Calculated properties

Task: estimate the DFT-r2SCAN result for a neutral cobalt vacancy defect in alpha′-CoFe (cobalt-rich environment).
Answer: formation energy 2.01 eV